Computed values

According to DFT-r2SCAN, nitrogen replacing oxygen (N_O) in CdGeTeO₆ (space group P312, no. 149) (1 in 18) has an a-axis lattice constant of 5.064 Å, a cell parameter along the c axis of 4.880 Å, an average of the 2 shortest interatomic distances from the doping site of 1.988 Å and a ΔV_atom/V_atom of 0.752 %.
According to PET-MAD-S 1.6 (machine-learned potential), Sc₂SiTe (space group R-3m, no. 166) has a compression modulus of 62 GPa.
At the DFT (LDA) level, Mn₂CoSn (110) (space group F-43m, no. 216) (6.3 Å film) shows a theoretical E_g of 0.0 eV.
According to DFT-r2SCAN, iron replacing manganese (Fe_Mn) (12-fold site) in Mn₂Ge (space group I4/mmm, no. 139) (5% Fe) has a DOS within ~0.4 eV of E_F of 0.662 states/eV per atom, a spin polarisation in the vicinity of the Fermi level of 1.21 %, a total magnetization of the cell of 50.98 μ_B and a max. atomic spin moment m_s of 3.112 μ_B.